[r²SCAN] orthorhombic Au1 Ba4 Mg2 Pd1 Sn4 (#44): lowest optical phonon at the zone centre (negative if imaginary) = 43.66 cm⁻¹
[PET-OMAD-S+D3(BJ) (machine-learned potential)] γ-indium(II) selenide, [1-100], [0001] shear strain component = +4.5%: lowest optical phonon at the zone centre (negative if imaginary) = 37.18 cm⁻¹
[HSE06] monoclinic Al1 B1 N2 (#8), +1% equibiaxial strain in (100): calculated smallest direct gap = 4.673 eV
[TASK] cubic C3 Ge1 Si4 (#215), P = 8 GPa: calculated band gap = 0.0 eV
[r²SCAN] tetragonal Ni1 Sn2 Y1 Zn1 (#119): volume = 21 Å³ per atom
[r2SCAN+D3(BJ)-ATM+SOC] monoclinic Cs1 F6 Ge2 Rb1 (#6) (remark: doubtful): hole mass (harmonic mean over directions) = 1.605 m_e
[PET-OMat-S (machine-learned potential)] orthorhombic Ca2 Mg4 Pd3 Pt1 (#38): volume = 21 Å³ per atom
[r2SCAN+D3(BJ)-ATM] tetragonal Cu1 Lu1 O1 Te1 (#129): lowest optical phonon at the zone centre (negative if imaginary) = 50.25 cm⁻¹, mean electronic relative permittivity = 8.263, long-wavelength refractive index (mean over directions) = 2.874, birefringence (extraordinary less ordinary index) = -0.183
[r²SCAN] PoGa2S4 (I4/m), +3.6% biaxial strain in the (001) plane, other dimensions held (remark: without LO-TO splitting): highest zone-center phonon = 398 cm⁻¹
[LDA] NiAs-type scandium monotelluride (#194): lowest optical phonon at the zone centre (negative if imaginary) = 124.9 cm⁻¹
[r²SCAN] BeSiP2 (I-42d): formation energy = -0.5 eV per atom
[SCAN+rVV10] tetragonal Al1 Ir2 Mo1 (#123): formation energy = -0.8 eV per atom